Calculated properties

Calculations on Ta_i in m-hafnium dioxide (in the q = +1 charge state) with DFT (r2SCAN) yield a Bader charge of O (mean over 2 atoms 2.1 Å from the defect's centre) of -1.33 e, a Bader charge of O (mean over 3 atoms 2.2 Å from the defect's centre) of -1.33 e, a Bader charge of O (one atom 2.3 Å from the defect's centre) of -1.32 e, a Bader charge of O (one atom 2.4 Å from the defect's centre) of -1.36 e, a Bader charge of Hf (one atom 2.6 Å from the defect's centre) of 2.35 e and a Bader charge of Hf (one atom 2.7 Å from the defect's centre) of 2.40 e.
With r2SCAN on r2SCAN+rVV10 geometries, we obtain for a surface O atom (bonded to Si, and to Si of the adsorbate; 0.7 Å below the adsorbate-free surface's top heavy atom; one of 3 alike) beside the adsorbed product of the step O-H* + (O)2Si(SiCl3)Cl* → (O)3Si(SiCl3)* + HCl (earlier: Si2Cl6 binds at O-H and loses Cl as HCl, then the grafted group loses Cl as HCl to another O-H; SiCl3 = trichlorosilyl) on non-crystalline SiO2 carrying 4.1 OH per nm² of surface (at a coverage of 0.69/nm²) (remark: one small patch, and a learned potential made the glass; the surface is metastable, as it has a lower form; the product may have lower forms) a Bader charge of O (ground state) of -1.61 e, a Bader charge of O (with the core hole, counting its charge) of -0.91 e and a range of the initial-state O 1s shifts over the like atoms (highest less lowest) of 0.46 eV.
Calculations on F_O in α-aluminium oxide (charge +1, atom: O with 4 Al at 1.87 to 1.96 Å, 2.6 Å from the defect) with DFT (r2SCAN) yield a Bader charge of O (ground state) of -1.67 e and a change in the Bader charge of O (from the perfect crystal) of 0.00 e.